DFT results

| compound | space group | case | functional | remark | result |
|---|---|---|---|---|---|
| gas-phase reaction Hf(CH3O)(MeCp)2(CH3) + C6H5OH → Hf(OC6H5)(CH3O)(MeCp)(CH3) + MeCpH | - | second reactant: a molecular model of a phenolic hydroxyl; surface modeled: an oxidised carbon mask, or a resist; MeCpH: 1-methylcyclopentadiene | transition-state theory with Eckart tunneling on r2SCAN-D4//ωB97X-D3(BJ) | not checked against measurements; part of the path wasn't followed, so the barrier may be higher | log10 rate constant (cm3 molecule-1 s-1, 100 °C, high-P limit) -20.9; log10 rate constant (cm3 molecule-1 s-1, 200 °C, high-P limit) -20.0; log10 rate constant (cm3 molecule-1 s-1, 300 °C, high-P limit) -19.4; log10 rate constant (cm3 molecule-1 s-1, 400 °C, high-P limit) -18.9 |
| a free-standing (101) film of 6 cation layers cut from tetragonal (P42/nmc) HfO2 | - | indexed on a 3.6 × 3.6 × 5.2 Å cell, 1×2 cell, bare, doped with 2 Al for Hf and 1 O vacancy per 89 Å² cell, dopants in the outermost cation layer | r2SCAN+rVV10 | this method missed its lab check; the doped film is only metastable with the dopants in the middle | dopant segregation energy referenced to the central layers of the film (negative values favour segregation) -0.521 eV per Al |
| clean Mo(110) | - | reaction Ru(tmm)(CO)3 → C7H5O3Ru* + H* (by C-H scission; Ru(tmm)(CO)3 = tricarbonyl(trimethylenemethane)ruthenium) at a full inhibitor layer of acetylacetone (enol) (bound by Hacac → C5H7O2* + ½ H2; 3.3 per nm²), less one molecule per cell,, 1.54 nm² cell, gas at 10 Pa | transition-state theory on optB88-vdW//r2SCAN+rVV10 | not checked against measurements; assumes that the H is carried off; with estimated vibrations | log10 of the net rate per site in s⁻¹ at 150 °C, ignoring competing reactions -3.7; log10 of the net rate per site in s⁻¹ at 250 °C, ignoring competing reactions -3.6; log10 of the net rate per site in s⁻¹ at 350 °C, ignoring competing reactions -3.5 |
| MgF2(110) | - | reaction Mg* + 2 F* + pyridine(g) → Mg vacancy + MgF2(py)(g) (py = pyridine) at a top Mg atom (originally bonded to 5 F), 1.58 nm² cell | ωB97M-V//r2SCAN+rVV10 | not checked against measurements | net reaction energy per atom removed 4.51 eV |
| monoclinic ZrO2 | P21/c | Cl on O's site next to interstitial H, charge +2, on the O site with 3 Zr at 2.05 to 2.16 Å, atom: O with 1 H at 0.98 Å, 3 Zr at 2.25 to 2.28 Å, 2 O at 2.57 to 2.72 Å and 1 Cl at 2.64 Å, 1.0 Å from the defect | PBEsol ΔSCF on r2SCAN geometries | such values missed their lab check | ΔEB(O 1s) relative to the same site in the perfect lattice 2.17 eV; O 1s BE shift referenced to the mean over O sites in the pristine host 1.95 eV |
| third intermediate in the aqueous cleavage of the Si-N bond of Si(NH2)2F-NHSiH3 (a cluster model of silicon nitride) by H2F3⁻ | - | 3 further explicit waters, etchant at 1 mol/L, associative path; at this point: adduct | ωB97M-V/SMD//B3LYP-D4 | - | WBI(Si–N_leaving) 0.65; net atomic charge of the silicon centre from intrinsic atomic orbitals 1.84 e; IAO atomic charge on the departing N atom -1.16 e; new-bond Si–O Wiberg index 0.43 |
| hydrogen-terminated silicon (111) with one hydrogen atom on every surface atom | - | band of the bend of SiH bonded to three Si (2 modes per cell) at the reacting site before the step Si-H* + HfCl4 → Si-HfCl3* + HCl, 1.2 nm² cell | rev-vdW-DF2 | not checked against measurements | IR intensity per cell with the field normal to the surface 0.0 km/mol |
| Br-atom loss on electron ionization of gaseous WOBr2 (products: WOBr⁺ + Br + 2 e⁻) | - | - | B2GP-PLYP-D3(BJ)//ωB97X-D3(BJ) | not checked against measurements; a ground state's spin is unsure | Eth (thermochemical, 0 K) 12.41 eV |
| IrF2 on Ir(211) | - | - | rev-vdW-DF2 | some starts fell apart, so it may be short-lived | net Bader charge of the adsorbate -0.52 e; adsorbate-induced work function change, one adsorbate per 1.09 nm² 0.60 eV; largest harmonic frequency of the adsorbed species 582 cm-1 |
| gas-phase reaction Al(CH3CH2CH2CH2)(CH3)2 → Al(C2H4)(CH3)2 + C2H5 | - | - | CCSD(T)//PBE0-D3(BJ) | not checked against measurements | 298 K enthalpy of reaction 315.5 kJ/mol |
| reaction Zn(iPr-amd)* → Zn* + iPr-amd* on Co(0001) | - | iPr-amd: N,N'-diisopropylacetamidinate | optB88-vdW//rev-vdW-DF2 | the same calculation in rev-vdW-DF2 missed its lab check | energy barrier for the surface reaction from the adsorbed initial state 0.43 eV |
| amorphous In-Ga-Zn-O (In:Ga:Zn = 5:1:6) | - | O atom (bonded to 1 In and 3 Zn; 3.49 Å from the defect) (the lower in coupling of 2 such) at an O vacancy holding one H (charge -1; as H on metal; the missing O was bonded to 2 In and 2 Zn; nearest metals Zn at 1.8 Å, In at 2.0 Å, Zn at 2.3 Å, In at 2.7 Å and In at 3.7 Å) | HSE06 on r2SCAN geometries | such values missed their lab check; a learned potential made the glass; it may ionize in a larger cell; metals trap two of the electrons, and in HSE06 such forms are almost never as stable as charge +1 | ¹⁷O C_Q 1.45 MHz |
| Y2O3 in the amorphous state | - | one H2O molecule, at one cell's lowest site, centred 2.45 Å from the nearest atom of the undisturbed glass, closest contact H to O 1.54 Å, at rest | r2SCAN+rVV10 | a learned potential made the glass; for the intact gas, which may also react with the glass | 7th largest harmonic wavenumber of the guest species with the host immobilized 370 cm-1; 8th largest harmonic wavenumber of the guest species with the host immobilized 330 cm-1; 9th largest harmonic wavenumber of the guest species with the host immobilized 190 cm-1 |
| aqueous cleavage of the Si-O bond of Si(OSiH3)2(CH3)-OSiH3 (a cluster model of a low-k organosilicate) by HO2⁻ (keeping its O-O bond) | - | 3 further explicit waters, etchant at 1 mol/L, associative path | ωB97M-V/C-PCM//B3LYP-D4 | this method missed its lab check | Gibbs free energy of activation ΔG‡ at 25 °C for the greatest climb from the reactants or any previously reached minimum 51.5 kJ/mol; log10 of the Eyring rate constant per bond (s⁻¹) at 25 °C and 1 M etchant 3.8 |
| A15 Mo3Ga | Pm-3n | r2SCAN structure | PBEsol + Boltzmann transport with a constant mean free path | the same calculation in r2SCAN missed its lab check | Hall carrier density at 295 K from the absolute value of the average Hall coefficient 2.94 ×10²² cm⁻³; μH/λ at 295 K (mean free path λ in nm) 1.58 cm² V⁻¹ s⁻¹ |
| GaEt3 adsorbed on bare Pt(111) | - | coverage 0.94 per nm², intact | r2SCAN+rVV10 | at best metastable, as a reacted form is lower in r2SCAN+rVV10 | net Bader charge of the adsorbate 0.08 e; change in surface work function due to the adsorbate -0.59 eV |
| alpha-trisilicon tetranitride | P31c | point defect Sc_Si, on the 6c site with 4 N neighbours at a mean 1.74 Å, with the pure elements as reservoirs | r2SCAN with HSE06 band edges | not converged with the cell's size; not checked against measurements | E_form (EF at midgap) -0.09 eV; lowest-formation-energy charge state at midgap -1 e |
| α-cristobalite SiO2(101) with single silanols (one OH per surface Si) at 4.9 per nm² | - | reaction O-Hf(NEt2)3* + NH3 → O-Hf(NH2)(NEt2)2* + HNEt2 (co-reactant's ligand exchange; following O-H* + Hf(NEt2)4 → O-Hf(NEt2)3* + HNEt2; the grafted Hf is bonded to one O and one OH of the surface), 1.63 nm² cell | RPBE//r2SCAN+rVV10 | r2SCAN+rVV10 missed its lab check on barriers; a higher saddle may lie on the way; a lower path may exist | transition-state energy relative to the adsorbed state 1.07 eV; ΔETS with reactants at infinite separation as reference 0.96 eV; backward barrier from the adsorbed products 0.41 eV |
| Sc(C5H5)2Cl* + Al(C2H5)2* → Sc(C5H5)2* + Al(C2H5)2Cl* on Al3Sc(111) (Al/Sc-terminated) | - | - | RPBE//rev-vdW-DF2 | this method puts whole depositions too far uphill | reaction energy with each species adsorbed separately 0.54 eV |
| amorphous In-Ga-Zn-O (In:Ga:Zn = 1:3:2) | - | Ga atom (bonded to 4 O at 1.83 to 1.91 Å), defect-free, quenched sample 7 | DFT (r2SCAN) | such values missed their lab check; a learned potential made the glass | ⁷¹Ga QCC (C_Q) -13.7 MHz; EFG tensor asymmetry 0.88 |
| interstitial O in amorphous InGaZnO4 | - | at a site where it rests at charge 0 as a peroxide ion, with O bonded to Ga at 1.86 Å, and O bonded to Zn at 2.01 Å, In at 2.15 Å | hybrid DFT (HSE06) | a learned potential made the glass; not checked against measurements, and a related check on crystals missed; one site in one model | transition level (2−/0) above Ev 1.63 eV |
| ScAl | Pm-3m | point defect Sc_i | RPBE + transition-state theory with r2SCAN vibrations | the same calculation in r2SCAN missed its lab check on diffusion in compounds; its lowest form is Sc on Al's site plus Al interstitial; a lower path may exist | log10(D_defect / cm² s⁻¹) at 300 °C -13.8 |
| nitrogen substituting for oxygen in amorphous indium gallium zinc oxide (In:Ga:Zn = 3:1:1) | - | at an O site originally bonded to In at 2.03 Å, In at 2.06 Å, In at 2.09 Å | DFT (r2SCAN) | a learned potential made the glass; not checked against measurements, and a related check on crystals missed; a single hole may be bound too weakly; one site in one model | effective U parameter (correlation energy) 0.18 eV |
| amorphous In-Ga-Zn-O (In:Ga:Zn = 1:1:2) | - | In atom (bonded to 5 O; 1.83 Å from the defect) at an O vacancy (charge 0; the missing O was bonded to 1 In, 1 Ga and 2 Zn; nearest metals Ga at 1.7 Å, Zn at 1.7 Å, In at 1.8 Å, Zn at 2.3 Å and In at 3.4 Å) | HSE06 on r2SCAN geometries | such values missed their lab check, which had only other elements; a learned potential made the glass; the sign means little, as η is near 1 | nuclear quadrupole interaction constant C_Q(¹¹⁵In) 207 MHz |
| LuRu2Si2 | I4/mmm | r2SCAN structure | HSE06 + Boltzmann transport with a constant mean free path | not checked against measurements | transverse orbital magnetoresistance ratio averaged over three axes for field times mean free path of 100 T nm 0.37 %; transverse orbital magnetoresistance ratio averaged over three axes for field times mean free path of 1000 T nm 15 %; longitudinal orbital MR (three-axis average, field × mean free path = 100 T nm) 0.16 %; longitudinal orbital MR (three-axis average, field × mean free path = 1000 T nm) 7.6 % |
| the gas-phase reaction Ni(CO)3(PMe3) → Ni(CO)2(PMe3) + CO | - | - | ωB97M(2)//PBE0-D3(BJ) | this method missed its lab check | bond dissociation enthalpy at 298 K 168.0 kJ/mol |
| C2H4 on H-covered Ru(0001) (θ_H = 1 ML, fcc hollows) | - | coverage 0.99 per nm², intact | r2SCAN+rVV10 | not checked against measurements | adsorption energy, negative when adsorption is favourable -0.23 eV |
| non-crystalline HfO2 with 6.7 surface OH groups per square nanometer | - | reaction Hf(NMe2)4 → HfC8H24N4(H)* (in which the surface's O-H bond parts, with what it took from the surface in brackets; Hf(NMe2)4 = tetrakis(dimethylamido)hafnium) at a full inhibitor layer of methoxytrimethylsilane (bound by SiMe3(OMe) + H* → SiC3H9* + CH4O; 2.5 per nm²), 1.19 nm² cell, gas at 10 Pa | transition-state theory on rev-vdW-DF2//r2SCAN+rVV10 | not checked against measurements; an unconfirmed saddle; one patch of a glass that a learned potential made; with estimated vibrations | Arrhenius activation energy of the surface reaction starting from the adsorbed state at 250 °C 0.30 eV; log10 of the rate constant from the adsorbed state in s⁻¹ at 250 °C 8.3; log10 of the forward rate per site in s⁻¹ at 250 °C, ignoring the reverse reaction -3.9 |
| missing oxygen atom in amorphous In-Ga-Zn oxide with In, Ga and Zn in the atomic ratio 3:1:2 | - | 168-atom sample no. 1, Fermi level at the conduction band minimum, against ½O2 | HISS | a learned potential made the glass; not checked against measurements; corrected for the glass's own relaxation | formation energy of the most stable site plus percolation barrier for migration, charge +2 3.53 eV |
| gas-phase dissociation BMe2(StBu) → BMe2 + StBu | - | - | PBE0-D3(BJ)//ωB97X-D3(BJ) | not checked against measurements | bond strength (BDE, 0 K) 4.41 eV |
| gaseous CF3CH2CH3 | - | name: 1,1,1-trifluoropropane | ωB97M-V//ωB97X-D3(BJ) | - | C 2p AO contribution to the ionized MO (vertical ionization) 44 %; F 2p AO contribution to the ionized MO (vertical ionization) 30 %; H 1s AO contribution to the ionized MO (vertical ionization) 20 %; r_rms of the orbital vacated on vertical ionisation 1.8 Å |
| regular network O atom close to the interface of amorphous Al2O3 on amorphous InGaZnO4 | - | 3.8 Å into the amorphous InGaZnO4 from interface 1, total charge +1, reaction: O-H → H on another O, sought towards the channel's middle | DFT (r2SCAN) | one path at one site in one model; the reactants have a lower arrangement; only H's modes are counted, with one too many at the saddle; not checked against measurements | ZPE(TS) − ZPE(initial state), H isotope -0.092 eV; zero-point vibrational energy (ZPVE) correction to the forward barrier height, deuterium case -0.065 eV; ZPE correction to the reverse activation energy (H) -0.102 eV; ΔE_ZPE,rev (D) -0.072 eV; ZPE correction to the reaction energy (H) 0.010 eV; ΔE_ZPE (reaction, D) 0.007 eV |